Task: estimate the r2SCAN with semicore states result for an O atom (bonded to 2 In and 2 Ga at 1.92 to 2.34 Å) in amorphous ternary oxide containing indium and gallium in a mole ratio of 1 to 2 (undefected host, quenched structure no. 5) (remark: such values missed their lab check; a learned potential made the glass).
Answer: C_Q (e²qQ/h) of ¹⁷O 4.60 MHz

Q: What does HSE06 on r2SCAN geometries give for an O atom (bonded to 4 In; 3.38 Å from the defect) at interstitial H (charge -1; as a hydroxyl; nearest metals In at 2.4 Å, Zn at 2.5 Å, Zn at 2.5 Å, In at 2.6 Å and Zn at 3.4 Å) in amorphous In-Zn oxide (In:Zn = 1:2) (remark: such values missed their lab check; a learned potential made the glass; it may ionize in a larger cell; metals trap two of the electrons, and in HSE06 such forms are almost never as stable as charge +1)?
A: The C_Q (e²qQ/h) of ¹⁷O is 1.90 MHz.

Q: What does r2SCAN with semicore states give for an O atom (bonded to 1 Ga and 2 Zn at 1.81 to 2.02 Å) in amorphous ternary oxide containing gallium and zinc in a mole ratio of 1 to 1 (undefected host, quenched structure no. 3) (remark: such values missed their lab check; a learned potential made the glass)?
A: The C_Q (e²qQ/h) of ¹⁷O is 3.36 MHz.

Task: estimate the LAK on r2SCAN geometries result for an O atom (bonded to 3 In; 2.63 Å from the defect) at an O vacancy (charge 0; the missing O was bonded to 4 In; nearest metals In at 1.7 Å, In at 2.4 Å, In at 2.5 Å, In at 2.8 Å and Zn at 3.7 Å) in amorphous ternary oxide containing indium and zinc in a mole ratio of 2 to 1 (remark: such values missed their lab check; a learned potential made the glass; includes a lasting rearrangement of the glass).
Answer: C_Q (e²qQ/h) of ¹⁷O 4.51 MHz

Task: estimate the HSE06 on r2SCAN geometries result for an O atom (bonded to 1 In and 3 Ga; to 3 Ga without the defect; 3.64 Å from the defect) at an O vacancy holding one H (charge -1; as H on metal; the missing O was bonded to 2 In and 2 Ga; nearest metals In at 1.6 Å, In at 2.0 Å, Ga at 2.2 Å, Ga at 3.0 Å and Ga at 3.3 Å) in amorphous ternary oxide containing indium and gallium in a mole ratio of 2 to 1 (remark: such values missed their lab check; a learned potential made the glass; it may ionize in a larger cell; metals trap two of the electrons, and in HSE06 such forms are almost never as stable as charge +1; includes a lasting rearrangement of the glass).
Answer: C_Q (e²qQ/h) of ¹⁷O -3.42 MHz

Task: estimate the DFT-r2SCAN result for an O atom (bonded to 2 In and 2 Zn; 3.07 Å from the defect) at an O vacancy holding one H (charge +1; as H on metal; the missing O was bonded to 3 In and 1 Zn; nearest metals In at 2.0 Å, Zn at 2.0 Å, In at 2.3 Å, In at 2.4 Å and Ga at 3.2 Å) in amorphous indium gallium zinc oxide with an atomic ratio of In:Ga:Zn = 2:1:1 (remark: such values missed their lab check; a learned potential made the glass).
Answer: C_Q (e²qQ/h) of ¹⁷O 2.46 MHz and quadrupolar asymmetry 0.79

Q: What does DFT-r2SCAN give for an O atom (bonded to 3 In and 1 Zn; 3.66 Å from the defect) at an O vacancy with one H 2.8 Å away (charge -1; as H on metal; the missing O was bonded to 2 In and 1 Zn; the metals nearest to the vacant site are In at 1.8 Å, Zn at 1.9 Å, In at 2.5 Å, Zn at 2.7 Å and In at 3.6 Å) in amorphous ternary oxide containing indium and zinc in a mole ratio of 5 to 1 (remark: such values missed their lab check; a learned potential made the glass; it may ionize in a larger cell; metals trap two of the electrons, and in HSE06 such forms are almost never as stable as charge +1)?
A: The C_Q (e²qQ/h) of ¹⁷O is 3.02 MHz and the quadrupolar asymmetry is 0.26.

Q: What does DFT-r2SCAN give for an O atom (bonded to 3 In and 1 Ga; 4.00 Å from the defect) at interstitial H (charge -1; as a hydroxyl; nearest metals Ga at 2.5 Å, In at 2.6 Å, In at 2.7 Å, Zn at 2.8 Å and In at 2.8 Å) in amorphous In-Ga-Zn oxide (In:Ga:Zn = 3:1:1) (remark: such values missed their lab check; a learned potential made the glass; it may ionize in a larger cell; metals trap two of the electrons, and in HSE06 such forms are almost never as stable as charge +1)?
A: The C_Q (e²qQ/h) of ¹⁷O is 2.56 MHz and the quadrupolar asymmetry is 0.77.

Q: What does DFT-r2SCAN give for an O atom (bonded to 2 In and 1 Ga; 2.86 Å from the defect) at an O vacancy (charge 0; the missing O was bonded to 2 In and 2 Ga; nearest metals Ga at 1.3 Å, In at 1.9 Å, In at 2.2 Å, Ga at 2.6 Å and Ga at 3.6 Å) in amorphous In-Ga oxide (In:Ga = 1:1) (remark: such values missed their lab check; a learned potential made the glass; the sign means little, as η is near 1)?
A: The C_Q (e²qQ/h) of ¹⁷O is 3.74 MHz and the quadrupolar asymmetry is 0.95.

Task: estimate the HSE06 on r2SCAN geometries result for an O atom (bonded to 1 In, 1 Ga and 1 Zn; 2.79 Å from the defect) at an O vacancy with one H 4.4 Å away (charge +1; as H on metal; the missing O was bonded to 2 Ga and 1 Zn; the metals nearest to the vacant site are Ga at 1.8 Å, Ga at 2.0 Å, Zn at 2.7 Å, Zn at 2.9 Å and Zn at 3.2 Å) in amorphous InGaZnO4 (cooled at 3 K/ps) (remark: such values missed their lab check; a learned potential made the glass).
Answer: C_Q (e²qQ/h) of ¹⁷O -4.88 MHz

Task: estimate the DFT-r2SCAN result for an O atom (bonded to 3 Ga; 2.56 Å from the defect) at interstitial H (charge -1; as H on metal; nearest metals Ga at 1.7 Å, Zn at 1.7 Å, Ga at 3.0 Å, Ga at 3.1 Å and Ga at 3.2 Å) in amorphous ternary oxide containing gallium and zinc in a mole ratio of 5 to 1 (remark: such values missed their lab check; a learned potential made the glass; usually not the lowest form at this charge; includes a lasting rearrangement of the glass).
Answer: C_Q (e²qQ/h) of ¹⁷O 5.02 MHz and quadrupolar asymmetry 0.27

Task: estimate the LAK on r2SCAN geometries result for an O atom (bonded to 2 In and 2 Zn; 2.63 Å from the defect) at an O vacancy (charge +2; the missing O was bonded to 2 In and 2 Zn; nearest metals In at 2.2 Å, Zn at 2.2 Å, In at 2.4 Å, Zn at 2.5 Å and Zn at 3.2 Å) in amorphous ternary oxide containing indium and zinc in a mole ratio of 1 to 5 (remark: such values missed their lab check; a learned potential made the glass; the structure isn't a minimum in HSE06).
Answer: C_Q (e²qQ/h) of ¹⁷O 2.62 MHz

Q: What does LAK on r2SCAN geometries give for an O atom (bonded to 2 In and 1 Ga at 1.85 to 2.24 Å) in amorphous In-Ga oxide (In:Ga = 3:1) (defect-free, quenched sample 5) (remark: such values missed their lab check; a learned potential made the glass)?
A: The C_Q (e²qQ/h) of ¹⁷O is 4.62 MHz.

Task: estimate the r2SCAN with semicore states result for an O atom (bonded to 1 In, 1 Ga and 1 Zn at 1.81 to 2.01 Å) in amorphous In-Ga-Zn oxide (In:Ga:Zn = 1:4:1) (defect-free, quenched sample 3) (remark: such values missed their lab check; a learned potential made the glass).
Answer: C_Q (e²qQ/h) of ¹⁷O 5.25 MHz

Q: What does LAK on r2SCAN geometries give for an O atom (bonded to 4 Zn at 1.84 to 2.09 Å) in amorphous ternary oxide containing gallium and zinc in a mole ratio of 1 to 5 (undefected host, quenched structure no. 5) (remark: such values missed their lab check; a learned potential made the glass)?
A: The C_Q (e²qQ/h) of ¹⁷O is 0.91 MHz.

Task: estimate the DFT-r2SCAN result for an O atom (bonded to 2 Ga and 1 Zn; to 1 Ga and 2 Zn without the defect; 2.25 Å from the defect) at an O vacancy (charge +2; the missing O was bonded to 2 Ga and 2 Zn; nearest metals Ga at 1.9 Å, Zn at 2.4 Å, Ga at 2.4 Å, Zn at 2.5 Å and Zn at 3.6 Å) in amorphous indium gallium zinc oxide with an atomic ratio of In:Ga:Zn = 2:1:3 (remark: such values missed their lab check; a learned potential made the glass; includes a lasting rearrangement of the glass).
Answer: C_Q (e²qQ/h) of ¹⁷O 5.42 MHz and quadrupolar asymmetry 0.56

Q: What does HSE06 on r2SCAN geometries give for an O atom (bonded to 3 In; 2.21 Å from the defect) at an O vacancy holding one H (charge +1; as H on metal; the missing O was bonded to 3 In; nearest metals In at 2.1 Å, In at 2.2 Å, In at 2.3 Å, In at 3.1 Å and In at 3.2 Å) in In2O3 in the amorphous phase (remark: such values missed their lab check; a learned potential made the glass)?
A: The C_Q (e²qQ/h) of ¹⁷O is 5.09 MHz.

Q: What does LAK on r2SCAN geometries give for an O atom (neighbours Ga at 1.87 Å (which has 3 O), Ga at 1.89 Å (5 O), In at 2.03 Å (5 O); 2.7 Å from the defect) at an O vacancy holding two H (charge 0; as two H on metals; the missing O was bonded to 3 Ga; nearest metals Ga at 1.9 Å, Ga at 1.9 Å, Ga at 2.1 Å, Ga at 3.1 Å and Ga at 3.6 Å) in amorphous ternary oxide containing indium and gallium in a mole ratio of 1 to 5 (remark: such values missed their lab check; a learned potential made the glass)?
A: The C_Q (e²qQ/h) of ¹⁷O is 4.39 MHz and the quadrupolar asymmetry is 0.84.

Q: What does HSE06 on r2SCAN geometries give for an O atom (bonded to 2 Ga and 1 Zn; 3.07 Å from the defect) at an O vacancy (charge 0; the missing O was bonded to 2 Ga and 1 Zn; nearest metals Ga at 1.5 Å, Ga at 1.6 Å, Zn at 2.4 Å, Zn at 3.1 Å and Ga at 3.2 Å) in amorphous Ga-Zn oxide (Ga:Zn = 2:1) (remark: such values missed their lab check; a learned potential made the glass)?
A: The C_Q (e²qQ/h) of ¹⁷O is 6.21 MHz.

Task: estimate the DFT-r2SCAN result for an O atom (bonded to 1 In and 2 Zn; to 2 In and 2 Zn without the defect; 3.43 Å from the defect) at an O vacancy with one H 2.6 Å away (charge -1; as H on metal; the missing O was bonded to 2 In and 2 Zn; the metals nearest to the vacant site are In at 1.6 Å, In at 1.9 Å, Zn at 2.6 Å, Zn at 2.7 Å and Zn at 2.9 Å) in amorphous indium gallium zinc oxide with an atomic ratio of In:Ga:Zn = 5:1:6 (remark: such values missed their lab check; a learned potential made the glass; it may ionize in a larger cell; metals trap two of the electrons, and in HSE06 such forms are almost never as stable as charge +1).
Answer: C_Q (e²qQ/h) of ¹⁷O 4.11 MHz and quadrupolar asymmetry 0.48

Q: What does LAK on r2SCAN geometries give for an O atom (bonded to 1 In and 3 Zn at 1.95 to 2.48 Å) in amorphous In-Zn oxide (In:Zn = 1:3) (defect-free, quenched sample 7) (remark: such values missed their lab check; a learned potential made the glass)?
A: The C_Q (e²qQ/h) of ¹⁷O is 4.06 MHz.

Q: What does DFT-r2SCAN give for an O atom (bonded to 2 In and 2 Ga; 3.96 Å from the defect) at an O vacancy holding one H (charge -1; as H on metal; the missing O was bonded to 2 In and 1 Ga; nearest metals In at 1.9 Å, In at 2.1 Å, Ga at 2.4 Å, Ga at 3.3 Å and Ga at 3.4 Å) in amorphous indium gallium zinc oxide with an atomic ratio of In:Ga:Zn = 3:2:1 (remark: such values missed their lab check; a learned potential made the glass; it may ionize in a larger cell; metals trap two of the electrons, and in HSE06 such forms are almost never as stable as charge +1)?
A: The C_Q (e²qQ/h) of ¹⁷O is 2.23 MHz and the quadrupolar asymmetry is 0.56.

Task: estimate the LAK on r2SCAN geometries result for an O atom (bonded to 3 Ga at 1.85 to 1.92 Å) in Ga2O3 in the amorphous phase (undefected host, quenched structure no. 5) (remark: such values missed their lab check; a learned potential made the glass).
Answer: C_Q (e²qQ/h) of ¹⁷O 5.39 MHz

Task: estimate the DFT-r2SCAN result for an O atom (bonded to 1 In, 1 Ga and 1 Zn; 2.96 Å from the defect) at an O vacancy (charge 0; the missing O was bonded to 1 In and 2 Zn; nearest metals Zn at 1.8 Å, In at 1.8 Å, Zn at 1.8 Å, In at 3.4 Å and In at 3.4 Å) in amorphous indium gallium zinc oxide with an atomic ratio of In:Ga:Zn = 1:3:2 (remark: such values missed their lab check; a learned potential made the glass).
Answer: C_Q (e²qQ/h) of ¹⁷O 4.60 MHz and quadrupolar asymmetry 0.79

Task: estimate the DFT-r2SCAN result for an O atom (bonded to 3 In and 1 Ga; 2.88 Å from the defect) at interstitial H (charge -1; as a hydroxyl; nearest metals Ga at 2.5 Å, In at 2.6 Å, In at 2.7 Å, In at 3.0 Å and In at 3.2 Å) in amorphous indium gallium zinc oxide with an atomic ratio of In:Ga:Zn = 2:3:1 (remark: such values missed their lab check; a learned potential made the glass; it may ionize in a larger cell; metals trap two of the electrons, and in HSE06 such forms are almost never as stable as charge +1).
Answer: C_Q (e²qQ/h) of ¹⁷O -2.74 MHz and quadrupolar asymmetry 0.40

Q: What does HSE06 on r2SCAN geometries give for an O atom (neighbours Zn at 1.86 Å (which has 4 O), Zn at 1.92 Å (4 O), In at 1.99 Å (4 O); 2.61 Å from the defect) at interstitial H (charge -1; as H on metal; nearest metals Zn at 1.7 Å, Zn at 1.8 Å, In at 3.0 Å, Ga at 3.0 Å and In at 3.2 Å) in amorphous indium gallium zinc oxide with an atomic ratio of In:Ga:Zn = 2:1:2 (remark: such values missed their lab check; a learned potential made the glass; usually not the lowest form at this charge)?
A: The C_Q (e²qQ/h) of ¹⁷O is 6.09 MHz and the quadrupolar asymmetry is 0.55.

Task: estimate the LAK on r2SCAN geometries result for an O atom (bonded to 2 Ga and 1 Zn; 2.83 Å from the defect) at an O vacancy holding one H (charge -1; as H on metal; the missing O was bonded to 1 Ga and 3 Zn; nearest metals Zn at 1.8 Å, Zn at 1.9 Å, Zn at 1.9 Å, Ga at 2.3 Å and Zn at 3.2 Å) in amorphous ternary oxide containing gallium and zinc in a mole ratio of 1 to 2 (remark: such values missed their lab check; a learned potential made the glass; metals trap two of the electrons, and in HSE06 such forms are almost never as stable as charge +1).
Answer: C_Q (e²qQ/h) of ¹⁷O 4.63 MHz

Task: estimate the LAK on r2SCAN geometries result for an O atom (bonded to 2 Ga and 1 Zn; 3.87 Å from the defect) at an O vacancy with one H 3.5 Å away (charge -1; as H on metal; the missing O was bonded to 1 In and 2 Ga; the metals nearest to the vacant site are In at 1.5 Å, Ga at 1.7 Å, In at 2.6 Å, Ga at 2.9 Å and Ga at 3.2 Å) in amorphous indium gallium zinc oxide with an atomic ratio of In:Ga:Zn = 1:2:1 (remark: such values missed their lab check; a learned potential made the glass; metals trap two of the electrons, and in HSE06 such forms are almost never as stable as charge +1).
Answer: C_Q (e²qQ/h) of ¹⁷O 4.85 MHz

Task: estimate the r2SCAN with semicore states result for an O atom (bonded to 4 Zn at 1.95 to 2.11 Å) in amorphous indium gallium zinc oxide with an atomic ratio of In:Ga:Zn = 1:3:6 (undefected host, quenched structure no. 6) (remark: such values missed their lab check; a learned potential made the glass).
Answer: C_Q (e²qQ/h) of ¹⁷O 3.45 MHz